[r²SCAN] crystalline NbTaN₂/amorphous HfO₂ gate stack (remark: a learned potential made the glass): work function of the parted electrode = 2.970 eV, unrelaxed work of separation = 2.530 J/m²
[r²SCAN] crystalline Mo₃NbN₄/amorphous ZrO₂ gate stack, with 2 interfacial O atoms per nm² (remark: a learned potential made the glass): work function of the parted electrode = 4.789 eV, unrelaxed work of separation = 3.345 J/m²
[r²SCAN] crystalline PdTc/amorphous HfO₂ gate stack, with 4.5 interfacial O atoms per nm² (remark: a learned potential made the glass): work function of the parted electrode = 5.828 eV, unrelaxed work of separation = 2.290 J/m²
[r²SCAN] crystalline W₃Nb/amorphous HfO₂ gate stack (remark: a learned potential made the glass): work function of the parted electrode = 4.683 eV, unrelaxed work of separation = 3.118 J/m²
[r²SCAN] Sr₃Ba/amorphous HfSiO₄ gate stack (remark: a learned potential made the glass): work function of the parted electrode = 2.482 eV
[r²SCAN] crystalline Tc on amorphous Al2O3 with 7 O/nm² between them (remark: a learned potential made the glass): work function of the parted electrode = 5.740 eV, unrelaxed work of separation = 1.631 J/m²
[r²SCAN] crystalline Ru₃Ni/amorphous HfO₂ gate stack, with 2 interfacial O atoms per nm² (remark: a learned potential made the glass): work function of the parted electrode = 5.471 eV, unrelaxed work of separation = 1.725 J/m²
[r²SCAN] WZr/amorphous HfO₂ gate stack (remark: a learned potential made the glass): work function of the parted electrode = 3.346 eV, unrelaxed work of separation = 3.030 J/m²